the product complex of the gas-phase ligand exchange Ru(acac)2(CO)2 + Al(CH3)2Cl → Ru(acac)Cl(CO)2 + Al(acac)(CH3)2, singlet; acac: acetylacetonate | ωB97X-D3(BJ) | Al-O distance (bond that the reaction forms) 1.94 Å | Al-O Mayer bond order (bond that the reaction forms) 1.02
protonolysis reaction Al(CH3)2Cl(g) + CH3CH2OH(g) → Al(CH3CH2O)(CH3)2(g) + HCl(g) | ωB97X-D3(BJ) | Al-O distance (new bond in the first product) 1.70 Å | Al-O Mayer bond order (new bond in the first product) 1.14 | Hirshfeld charge on the Al in the first product 0.61 e | H-Cl distance (new bond in the second product) 1.28 Å | H-Cl Mayer bond order (new bond in the second product) 0.99
product complex of the gas-phase ligand exchange Ni(dmap)2 + AlH3 → NiH(dmap) + AlH2(dmap), singlet; dmap: 1-dimethylamino-2-propoxide | ωB97X-D3(BJ) (remark: spin-contaminated) | Al-O distance (bond that the reaction forms) 1.77 Å | Al-O Mayer bond order (bond that the reaction forms) 1.34